Calculated properties

At the PBEsol level, TiCsF3 (Pm-3m, cubic) shows a mean density of states in a window of roughly ±0.2 eV centred on E_F of 0.683 states/eV per atom, a spin polarization around the Fermi energy of 100 % and a maximum site-projected spin moment of 1.345 μ_B. According to PBE, ZnAgMgSi (F-43m, cubic) has a mean density of states in a window of roughly ±0.2 eV centred on E_F of 0.450 states/eV per atom and a ⟨v_F⟩ of 9.460 10⁵ m/s. According to r²SCAN, CoFe7 (Im-3m, cubic) has a mean density of states in a window of roughly ±0.2 eV centred on E_F of 0.672 states/eV per atom, a spin polarization around the Fermi energy of -63.19 % and a maximum site-projected spin moment of 2.735 μ_B. According to revPBE+D3(BJ), BiTl (Pm-3m, cubic) (at 1 GPa) has a mean density of states in a window of roughly ±0.2 eV centred on E_F of 0.543 states/eV per atom and a ⟨v_F⟩ of 11.71 10⁵ m/s.